| crystal | symmetry | case | functional | remark | result |
|---|---|---|---|---|---|
| surface reaction CH2CHC(O)CHCHCHC_ads → CH2CHC(O)CHCCHC_ads + H_ads on single-crystal Rh(111) | - | - | rev-vdW-DF2 | - | C-H bond length in the transition state (breaking bond) 1.61 Å; absolute value of the transition-state imaginary frequency, frozen slab 806 cm-1; transition-state net Bader charge of the adsorbate -0.82 e; zero-point energy correction to the forward activation energy -0.16 eV |
| wurtzite-structure GaN containing 25 at.% strontium and 25 at.% germanium relative to total cations | - | no applied stress, one SQS realization with cell contents Ga24Sr12Ge12N48 | r2SCAN+rVV10 | this method missed its lab check; the gap is narrow, which makes responses unsure | ε∞ (E ⊥ c) 6.01; ε_zz^∞ (z ∥ c) 6.03 |
| cubic AlRu | Pm-3m, no. 221 | freestanding 0.63-nm-thick (110)-oriented thin film, slab of 3 atomic layers, ordered Cl adlayer (7.9 atoms/nm²) on the top surface | PBEsol on rescaled r2SCAN geometries | this method missed its lab check on elements' work functions | (Φ_top + Φ_bottom)/2 4.70 eV |
| reaction NH2Cl(g) → NHCl(g) + H(g) | - | - | PBE0-D3(BJ)//ωB97X-D3(BJ) | not checked against measurements | ΔE_diss(0 K) 3.72 eV |